Compound & Space group & System & Functional & Remark & Result \\
\hline
vacancy-compensated Ba-doped Pca2₁ Hf0.5Zr0.5O2, Ba on 3.12% of cation sites and vacancies on 1.56% of O sites & - & ε_biax = -3%, (001) film, one Zr16Hf15BaO63 SQS, monodomain, axes: 1 long, 3 along P (P = 0 in fluorite) & r2SCAN & not checked against measurements; functionals disagree widely & piezoelectric charge constant d33,f of a clamped film, perpendicular to the film plane -1.11 pm/V \\
wurtzite ZnO & P63mc & interstitial N, net spin 0 μB at charge +3 and 1 μB at charge +2 & r²SCAN + one-dimensional multiphonon theory with HSE06 coupling & the same atoms are lower as another defect; a lower electronic state was found; one charge is never the lowest (negative U); one charge would lose its carrier to a band; from an extrapolated curve; other routes probably dominate; such values missed their lab check badly, and real capture can be far faster & electron capture cross section by direct multiphonon emission at room temperature for the defect in charge state +3 1.5e-16 cm² \\
the reaction Ta(CH3)2NCl2* → Ta(CH3)2Cl2* + N* on N-terminated ε-TaN(10-11) & - & - & r²SCAN+rVV10//rev-vdW-DF2 & the same calculation in rev-vdW-DF2 missed its lab check; a lower path, on which other bonds change too, may exist; the barrier may be too low, as DFT didn't follow the whole path & transition-state energy relative to the adsorbed reactant 1.69 eV \\
β-Si3N4 (0001) facet functionalized with NH2 at 6.0/nm² and NH at 6.0/nm² & - & Si atom (in C3H9Si; bonded to 3 C, and to N of the surface) of the adsorbed product of the step N-H* + SiMe3Cl → N-SiMe3* + HCl, adsorption density 0.67 nm⁻² & r²SCAN ΔSCF on r²SCAN+rVV10 geometries & not checked against measurements; the product may have lower forms & ΔEB(Si 2p3/2) relative to Si bound to one Cl and 3 C in gaseous (CH3)3SiCl -2.32 eV; initial-state part of the Si 2p3/2 shift (relative to Si bonded to 3 C and Cl in gaseous SiMe3Cl) -1.33 eV; final-state (screening) part of the Si 2p3/2 shift (relative to Si bonded to 3 C and Cl in gaseous SiMe3Cl) -0.99 eV \\
reaction HCOOH* + I* → HCOO* + HI* on the Mo(110) surface & - & - & harmonic transition-state theory on optB88-vdW//rev-vdW-DF2 & the same calculation in rev-vdW-DF2 missed its lab check on barriers & log10 k_fwd (s⁻¹ per site, unit coverages) at 200 °C 0.2; log10 k_fwd (s⁻¹ per site, unit coverages) at 300 °C 2.4; log10 k_fwd (s⁻¹ per site, unit coverages) at 400 °C 3.9; log10(k_rev/s⁻¹) at 300 °C, per site at unit coverages 12.5 \\
the aqueous equilibrium [MoO2(C3H3O4)(OH)(H2O)] + C3H4O4 ⇌ [MoO2(C3H3O4)2(H2O)] + H2O & - & ligand, in any protonation state: malonate & ωB97M-V/C-PCM//B3LYP-D4 with no outer waters & not checked against measurements, and ωB97M-V/SMD's mean absolute error on binding constants is 8.1 log units & logarithm of the equilibrium constant (log_10 K) at 25 °C -2.8 \\
the gas-phase dissociative ionization e⁻ + ZnMe(NSi2H6) → Zn(NSi2H6)⁺ + CH3 + 2 e⁻ & - & - & r²SCAN-D4//ωB97X-D3(BJ) & not checked against measurements & thermochemical threshold Eth(0 K) 11.37 eV \\
(001)-oriented ferroelectric BaTiO3 film (P4mm) sandwiched between short-circuited rhodium-terminated RhAl(001) electrodes & - & thickness 17 cation planes, terminated by BaO, RhAl in the CsCl structure strained to match the ferroelectric, abrupt junctions, single-domain state, plane 1 at the interface that P points away from & r²SCAN+rVV10 & not checked against measurements; the electrode is strained by up to 5.7% & cation–anion polar displacement along the film normal in cation plane 7 0.13 Å; cation–anion polar displacement along the film normal in cation plane 8 0.15 Å; cation–anion polar displacement along the film normal in cation plane 9 0.13 Å; cation–anion polar displacement along the film normal in cation plane 10 0.14 Å; cation–anion polar displacement along the film normal in cation plane 11 0.13 Å; cation–anion polar displacement along the film normal in cation plane 12 0.14 Å \\